DFT results

## triclinic Mg8Cd7ZnTe4Se12 in P1, triclinic, (012) facet
DFT-r2SCAN results
surface energy: 0.40 J/m2

## IrP2 in P21/c, (100) surface
band alignment in G0W0 (on r2SCAN's bands) results
ionisation energy by G0W0 at the most stable face: 5.97 eV
electron affinity by G0W0: 4.76 eV

## orthorhombic Zr3InN in Cmcm, orthorhombic
DFT-r2SCAN results
energy of the cheapest swap of two unlike atoms: 3.26 eV

## triclinic Y16Mo15SbO48 in P-1, triclinic
r2SCAN+U results
density: 6.23 g/cm³
energy above competing phases: 34 meV/atom

## TlAgPbAs2S5 in P-1, neutral S vacancy, S-rich
DFT-r2SCAN results
formation energy: 1.27 eV

## cubic Sr4Al6WO16 in I-43m, cubic, neutral O vacancy, under oxygen-rich conditions
DFT-r2SCAN results
formation energy: 4.71 eV

## monoclinic Bi(TeO3)I in P21/c, monoclinic
r2SCAN+D4 results
bulk modulus: 26 GPa

## CaZn2P2 in P-3m1
DFT-HSE06 results
calculated least direct gap: 1.95 eV

## triclinic Li24CrNb7O28 in P1, triclinic
DFT-r2SCAN results
formation energy: -2.43 eV/atom

## monoclinic HfO2
r2SCAN+rVV10 results
elongation of the equilibrium shape: 1.03
flatness of the equilibrium shape: 1.12
share of the equilibrium shape on its main form of face: 45 %
mean surface energy of the equilibrium shape: 1.65 J/m²
formation energy of a 5 nm particle: -3.708 eV per atom
sphericity of the equilibrium shape: 0.901

## monoclinic Sr2(O2)F2 in C2/m, monoclinic
DD-RSH-CAM with spin-orbit coupling results
calculated band gap: 8.06 eV

## rhombohedral La5Th3N8 in R-3m, rhombohedral
DFT-r2SCAN results
magnetic moment: 0.00 μB/atom

## Sc6SbS5 in C2/m
r2SCAN+rVV10 results
elongation of the equilibrium shape: 1
flatness of the equilibrium shape: 1.01
share of the equilibrium shape on its main form of face: 67 %
mean surface energy of the equilibrium shape: 0.71 J/m²
formation energy of a 5 nm particle: -1.806 eV per atom
sphericity of the equilibrium shape: 0.81

## orthorhombic YCoGe in Pnma, orthorhombic, (101) facet
DFT-r2SCAN results
remark: on (101), with the saddle 0.64 eV below the gas
barrier to splitting gaseous H2O in r2SCAN: 0.00 eV

## tetragonal Ba4Zr3O10 in I4/mmm, tetragonal
a fit to the RPA's screening (on r2SCAN's bands) results
inverse range of the screening: 1.39 Å⁻¹

## orthorhombic FeIrO4 in Cmmm, orthorhombic
DFT-r2SCAN results
formation energy: -1.19 eV/atom